First-principles data

Task: estimate the HSE06+rVV10 on r2SCAN+rVV10 geometries result for one Pd atom on a free-standing octahedral (1T) HfS2 monolayer missing one S atom from the upper face and a nearest S atom from the lower face (remark: not checked against measurements; leaving the opening costs more).
Answer: Eb for penetration through the sheet, from the landing site 1.41 eV

Q: What does DFT-r2SCAN give for an O atom (bonded to 4 In; to 3 In without the defect; 2.91 Å from the defect) at an O vacancy holding one H (charge -1; as H on metal; the missing O was bonded to 1 In, 1 Ga and 1 Zn; nearest metals Zn at 1.8 Å, In at 2.4 Å, Ga at 2.8 Å, In at 2.9 Å and Zn at 3.0 Å) in reduced-density amorphous InGaZnO4 (ρ = 5.53 g cm⁻³) (remark: such values missed their lab check; a learned potential made the glass; metals trap two of the electrons, and in HSE06 such forms are almost never as stable as charge +1; includes a lasting rearrangement of the glass)?
A: The C_Q(¹⁷O) is 1.60 MHz and the quadrupolar asymmetry parameter ηQ is 0.30.

Task: estimate the r2SCAN-D4//ωB97X-D3(BJ) result for the reaction MoF(NH2)(g) + e⁻ → MoF⁺(g) + NH2(g) + 2e⁻ (remark: not checked against measurements).
Answer: thermodynamic threshold energy at 0 K 11.63 eV

Q: What does RPBE give for the clean TiC(100) surface with an adsorbed Rh_5 cluster (without surface reaction) (remark: the same calculation in r2SCAN+rVV10 missed its lab check; a larger cell may hold a lower, longer shape; rests on an intact structure that is metastable against reacting with the surface)?
A: The energy of the heaped or upright form less the flat-lying form is 0.45 eV.

Task: estimate the ωB97M-V//ωB97X-D3(BJ) result for the gas-phase reaction Hf(CH3O)(MeCp)2(CH3) + cyclo[NHSiH2NHSiH2] → Hf(NHSiH2NHSiH2CH3)(CH3O)(MeCp)2 (second reactant: a molecular model of a silazane ring of two Si; surface modeled: silicon nitride) (remark: not checked against measurements; a structure keeps a stray imaginary mode).
Answer: activation enthalpy at 298 K relative to the separated reactants on the singlet surface 60.2 kJ mol⁻¹

Q: What does optB88-vdW//r2SCAN+rVV10 give for the reaction [C2H3O2]* + HfCp2Me2 → Me* + [C2H3O2]Hf(C5H5)2Me* (HfCp2Me2 = bis(cyclopentadienyl)dimethylhafnium) at a full inhibitor layer of acetic acid (bound by AcOH + OH* → C2H3O2* + H2O; 6.7 per nm²), less one molecule per cell, on OH-terminated amorphous HfO2 (6.7 OH nm⁻²) (1.19 nm² of surface per supercell) (remark: not checked against measurements; an unconfirmed saddle; one patch of a glass that a learned potential made)?
A: The ETS − E(separated reactants) is 0.58 eV and the surface reaction barrier starting from the adsorbed state is 1.50 eV.

Task: estimate the scalar-relativistic r2SCAN result for an isolated pair of neutral Cu and Sr atoms (lowest electronic state found, the interaction energy over the bare nuclei's repulsion) (remark: not checked against measurements).
Answer: screening function at an interatomic distance of 0.25 Å 0.176, screening function at an interatomic distance of 0.3 Å 0.137, screening function at an interatomic distance of 0.35 Å 0.106, screening function at an interatomic distance of 0.4 Å 0.0848, screening function at an interatomic distance of 0.45 Å 0.0683 and screening function at an interatomic distance of 0.5 Å 0.0553

Task: estimate the r2SCAN+rVV10 result for the reaction Ru(tmm)(CO)3 → Ru(tmm)(CO)2* + CO (Ru(tmm)(CO)3 = tricarbonyl(trimethylenemethane)ruthenium) at a full inhibitor layer of methanesulfonic acid (bound by MeSO3H + OH* → CH3SO3* + H2O; 3.4 per nm²), less one molecule per cell, on OH-terminated amorphous SiO2 (4.1 OH nm⁻²) (1.45 nm² of surface per supercell) (remark: not checked against measurements; one patch of a glass that a learned potential made; the slab has a lower form).
Answer: ETS − E(separated reactants) 1.20 eV, surface reaction barrier starting from the adsorbed state 2.04 eV and change in transition-state energy on inhibition, inhibited minus uninhibited, most favourable site on each surface 0.17 eV

Task: estimate the ωB97M-V//r2SCAN+rVV10 result for MgCp2 adsorbed on Si(110), with one H on each top Si atom (molecular adsorption, coverage 0.80 nm⁻²) (remark: not checked against measurements).
Answer: E_slab+ads − E_slab − E_ads,free -0.49 eV

Task: estimate the HSE06 ΔSCF result for an Al atom (bonded to 4 O at 1.68 to 1.89 Å; 1.9 Å from the defect's centre; 0.9 Å into the amorphous Al2O3 from the interface) at an O vacancy (charge +2; 1.2 Å into the amorphous Al2O3 from the interface) in a stack of a-Al2O3 on a-SiO2 (remark: atoms' shifts narrowly missed their lab check; one small model of the interface; includes a wider rearrangement of the stack; the frozen core made Al's shifts 12% off in test molecules).
Answer: Al 2p binding energy shift relative to the average inside the defect-free amorphous Al2O3 2.25 eV

Task: estimate the harmonic transition-state theory on RPBE//rev-vdW-DF2 result for the MoO(OH)Cl2* + H* → MoOCl2* + H2O* step on the (110) surface of Mo (remark: the saddle is only one stage's, and another may be higher; DFT didn't follow the whole path; further bonds break past the saddle).
Answer: log10(kf/s⁻¹) at 200 °C, per site at unit coverages -0.1, log10(kf/s⁻¹) at 300 °C, per site at unit coverages 2.3, log10(kf/s⁻¹) at 400 °C, per site at unit coverages 4.0 and lg(k_rev/s⁻¹) at 300 °C, site-normalised, unit coverages 7.8

Task: estimate the DD-r2SCAN result for a Va_Si-B_Ge pair in zinc-blende SiGe in F-43m (ordered alloy, lowest-energy configuration for each charge state) (remark: the spin is unsure; not checked against measurements).
Answer: min eig(Pij), elastic dipole tensor, q = -1, EF − E_VBM = 0 (positive for expansion) -14.6 eV, intermediate principal value of the force dipole tensor (elastic dipole, positive for dilation of the crystal) in the -1 charge state, EF at the valence band top -14.6 eV and highest principal component of the elastic dipole tensor, P_max (charge state -1, Fermi level at the valence band maximum, positive for expansion of the host) -7.4 eV